Computed values

MgSc3In in Cmcm, orthorhombic, (110) surface plane, 9.1 Å film / PET-MAD-S 1.6 (machine-learned potential) / surface energy: 1.3 J/m2
FeCoNi3 in R3m, rhombohedral, (11-20) surface plane, 4.9 Å film / PET-OMat-S (machine-learned potential) / surface energy: 2.4 J/m2
MnAgAl2 in P4/mmm, tetragonal, (110) surface plane, 9.8 Å film / hybrid DFT (HSE06) (remark: doubtful: it includes the strain energy of another functional's geometry) / surface energy: 1.2 J/m2
ZrRuRhGa in F-43m, cubic, (110) surface plane, 11.0 Å film / SCAN+rVV10 (remark: doubtful: it includes the strain energy of another functional's geometry) / surface energy: 2.4 J/m2
potassium azide in R-3m, rhombohedral, (11-20) surface plane, 4.1 Å film / SCAN+rVV10 (remark: doubtful: it includes the strain energy of another functional's geometry) / surface energy: 0.2 J/m2
Ga2Al2N3P in R3m, rhombohedral, (11-20) surface plane, 8.2 Å film / PET-OMat-S (machine-learned potential) / surface energy: 0.9 J/m2
Ba6Mg2In in Fmmm, orthorhombic, (001) surface plane, 9.1 Å film / hybrid DFT (HSE06) (remark: doubtful: it includes the strain energy of another functional's geometry) / surface energy: 0.4 J/m2
MoCo2Pt in I-4m2, tetragonal, (100) surface plane, 5.5 Å film / EAM (force field) / surface energy: 2.3 J/m2
Sr2CaAu in Pnma, (010) surface, 20.6 Å film / DFT-PBEsol / surface energy: 0.5 J/m2
Rh4Ni in I4/mmm, tetragonal, (101) surface plane, 7.9 Å film / HSE12s (remark: doubtful: it includes the strain energy of another functional's geometry) / surface energy: 2.4 J/m2
Ca3La2 in R-3m, rhombohedral, (11-20) surface plane, 3.7 Å film / PET-MAD-S 1.6 (machine-learned potential) / surface energy: 0.7 J/m2
Ti4SnTe8 in F-43m, (001) surface, 16.9 Å film / DFT (r2SCAN) (remark: doubtful) / surface energy: 0.2 J/m2
LiTiSi2O6 clinopyroxene in C2/c, monoclinic, (001) surface plane, 9.9 Å film / MACE-MPA-0+D3(BJ) (machine-learned potential) / surface energy: 1.6 J/m2
K2PdF3Br in Amm2, orthorhombic, (010) surface plane, 19.8 Å film / SevenNet-l3i5 (machine-learned potential) / surface energy: 0.3 J/m2
HfZr4CN4 in Imm2, (010) surface, 6.8 Å film / HSE03 (remark: doubtful: it includes the strain energy of another functional's geometry) / surface energy: 1.6 J/m2
Sc3Sb2S in P-3m1, trigonal, (11-20) surface plane, 3.9 Å film / PET-OMAD-S (machine-learned potential) / surface energy: 0.9 J/m2
Mg5In2Ga in I4/mmm, tetragonal, (100) surface plane, 6.7 Å film / hybrid DFT (HSE06) (remark: doubtful: it includes the strain energy of another functional's geometry) / surface energy: 0.7 J/m2
Ag5Se2S in Imm2, orthorhombic, (100) surface plane, 6.6 Å film / PET-OMAD-S (machine-learned potential) (remark: doubtful: the cells may differ in a second way, such as a distortion that only some of them made, so their differences needn't come from the stated change) / surface energy: 0.3 J/m2
CaIrGa3 in I4mm, tetragonal, (100) surface plane, 8.4 Å film / DFT (LDA) (remark: doubtful: it includes the strain energy of another functional's geometry) / surface energy: 1.1 J/m2
Sc2Pt3Sn in P-3m1, trigonal, (10-10) surface plane, 4.0 Å film / hybrid DFT (HSE06) (remark: doubtful: it includes the strain energy of another functional's geometry) / surface energy: 1.3 J/m2
Ti5Nb2 in C2/c, monoclinic, (001) surface plane, 8.0 Å film / DFT-PBEsol / surface energy: 2.3 J/m2
Ni3Sn2Sb in Cmcm, (100) surface, 11.8 Å film / DFT (LDA) (remark: doubtful: it includes the strain energy of another functional's geometry) / surface energy: 1.5 J/m2
Sc4FeBi in C2/c, monoclinic, (010) surface plane, 12.4 Å film / DFT-PBEsol / surface energy: 0.7 J/m2
SrAgTeF in P4/nmm, tetragonal, (100) surface plane, 4.3 Å film / PET-MAD-S 1.6+D3(BJ) (machine-learned potential) / surface energy: 0.7 J/m2
V4WIr5 in P4/mmm, tetragonal, (110) surface plane, 5.8 Å film / hybrid DFT (HSE06) (remark: doubtful: it includes the strain energy of another functional's geometry) / surface energy: 3.5 J/m2
HfZr5In6 in Immm, orthorhombic, (001) surface plane, 6.6 Å film / DFT-PBEsol / surface energy: 1.4 J/m2
Ca5LaN4 in C2/m, monoclinic, (100) surface plane, 7.6 Å film / DFT (r2SCAN) / surface energy: 0.6 J/m2
Sc3NiAl5 in P-62m, hexagonal, (10-10) surface plane, 11.6 Å film / SG4 (remark: doubtful: it includes the strain energy of another functional's geometry) / surface energy: 1.7 J/m2
SrMgGa4 in P-6m2, hexagonal, (11-20) surface plane, 6.6 Å film / hybrid DFT (HSE06) (remark: doubtful: it includes the strain energy of another functional's geometry) / surface energy: 0.7 J/m2
Y2Ni2Sn in P4/mbm, tetragonal, (100) surface plane, 7.3 Å film / DFT-PBEsol / surface energy: 1.5 J/m2
MoAlN2 in P3m1, trigonal, (11-20) surface plane, 7.5 Å film / SevenNet-l3i5 (machine-learned potential) / surface energy: 1.2 J/m2
CaY2Ag6 in P6/mmm, hexagonal, (10-10) surface plane, 7.0 Å film / r2SCAN+SOC (remark: doubtful: it includes the strain energy of another functional's geometry) / surface energy: 1.1 J/m2